DFT results

Task: estimate the r2SCAN meta-GGA result for C on N's site next to Ge on Al's site in wurtzite AlN (P63mc) (charge 0, Cs symmetry, atom: the defect's C, with 1 Ge and 3 Al as neighbours).
Answer: on-site force constant (stiffest axis, with all other atoms held) 29.7 eV/Å², on-site force constant (middle axis, with all other atoms held) 24.4 eV/Å² and on-site force constant (softest axis, with all other atoms held) 22.5 eV/Å²

Q: What does HSE06 hybrid DFT give for platinum at the magnesium position (Pt_Mg) in cubic ordered Mg₀.₇₅Cd₀.₂₅Te (P4̄3m) (atomically ordered alloy)?
A: The emission width at 300 K (hole capture at charge -1) is 0.29 eV.

Task: estimate the PBEsol with a finer k-mesh on r2SCAN+rVV10 geometries result for a wurtzite-phase AlN(0001) layer between two tungsten (110) contacts held at the same potential (8 cation planes thick, bcc W strained to fit the film, abrupt single-domain model, polarized from bottom to top, with one N vacancy in the layer of cation plane 5 from the bottom, one per 42 Å², neutral cell) (remark: not checked against measurements).
Answer: vacancy formation energy (relative to N2 at 0 K, uncorrected) 5.34 eV

Q: What does harmonic transition-state theory on r2SCAN+rVV10//rev-vdW-DF2 give for the reaction MoF5* → MoF4* + F* on Si-terminated Mo3Si(110) precovered with 8.9 Si per nm² (1.35 nm² cell) (remark: the same calculation in rev-vdW-DF2 missed its lab check on clean surfaces' barriers; may be too fast, as any rise to the separated fragments isn't counted)?
A: The log10 of the forward rate constant in s⁻¹ (200 °C) is 9.9, the log10 of the forward rate constant in s⁻¹ (300 °C) is 10.5, the log10 of the forward rate constant in s⁻¹ (400 °C) is 10.9 and the log10 of the reaction probability per collision from the gas (300 °C) is 0.0.

Q: What does HISS give for carbon at the oxygen position (C_O) in zincite (zinc oxide) (overall spin moment 3 μB when the defect charge is +1, 2 μB when it is 0) (remark: one charge is never the lowest (negative U); such values missed their lab check)?
A: The vertical emission energy if radiative (electron capture at charge +1) is 0.56 eV, the vertical photoionization energy (electron release from charge 0) is 2.49 eV, the vertical emission energy if radiative (hole capture at charge 0) is 0.97 eV and the vertical photoionization energy (hole release from charge +1) is 2.90 eV.

Q: What does PBEsol ΔSCF on HSE06 geometries give for a Ga atom (bonded to 4 N at 1.90 to 1.96 Å; 4.0 Å from the defect's centre; 3.5 Å into the GaN from the interface at the Ga face (0001) of GaN) at interstitial H (charge -1; 0.1 Å into the amorphous Al2O3 from the interface at the Ga face (0001) of GaN) in a stack of Al2O3 on GaN(0001) (remark: atoms' shifts narrowly missed their lab check; one small model of the interface; the glass has partly ordered)?
A: The core-level Ga 2p binding-energy shift (relative to the same atom without the defect) is -0.53 eV, the initial-state part of the Ga 2p shift (relative to the same atom without the defect) is -0.51 eV and the final-state (screening) part of the Ga 2p shift (relative to the same atom without the defect) is -0.02 eV.

Q: What does PBEsol on rescaled r2SCAN geometries give for a free-standing 1.06 nm diameter [0001] nanowire of trigonal Al₃Ni₂ (P3̄m1) (Al₁₉Ni₁₃ per period, 32 atoms in total) (remark: not checked against measurements)?
A: The excess energy over the bulk crystal (0 K, surplus atoms referred to Ni metal) is 0.636 eV/atom and the excess energy per nominal surface area (0 K, surplus atoms referred to Ni metal) is 2.01 J/m².

Task: estimate the HSE06 ΔSCF on r2SCAN+rVV10 geometries result for a surface Hf atom (bonded to 6 O, and to O of the adsorbate; 1.9 Å below the adsorbate-free surface's top heavy atom; one of 2 alike) beside the adsorbed product of the step Fe(CO)5 → Fe(CO)4* + CO on hydroxylated (1̄11) surface of monoclinic HfO₂ with 2.3 terminal and 2.3 bridging OH groups per nm² (surface concentration Γ = 0.76 nm⁻²) (remark: its lab check passed, but had no case like this; the product may have lower forms; less sure, as electrons probably drifted into a level that the hole pulls down; less sure for a transition metal in a compound).
Answer: core-level Hf 4f7/2 binding-energy shift (relative to the substrate's own line) 0.22 eV